DFT results

| Compound | Space group | measured | Functional | Result |
|---|---|---|---|---|
| Mg$_{2}$GaPN$_{4}$ | Pmn2$_{1}$ | - | HSE | theoretical band gap 4.05 eV |
| Dy$_{3}$ScS$_{6}$ | Ia-3 | - | r²SCAN | shear modulus 31 GPa; Young's modulus 80 GPa |
| Cu5Al25TeS39 | P1 | - | r²SCAN+rVV10 | energy of formation -1.14 eV per atom |
| langasite-type La$_{3}$Ga$_{5}$SnO$_{14}$ | - | band gap 4.6 eV (langasite family) | HSE | theoretical band gap 5.20 eV |
| NaZr$_{6}$C$_{2}$ | R-3m | - | r²SCAN | density 5.38 g/cm³; energy above competing phases 66 meV/atom; cohesive energy 6.03 eV/atom; states at Fermi level 0.47 per eV per atom |
| Li$_{2}$SrO$_{2}$ | P-3m1 | - | G₀W₀@r²SCAN | theoretical band gap by G0W0 6.94 eV |
| La$_{2}$SbF$_{3}$ | P-3m1 | - | r²SCAN+rVV10 | bulk modulus 91 GPa |
| Ba3Ta2VO9 | P-3m1 | - | r²SCAN | volume 13.6 Å³ per atom |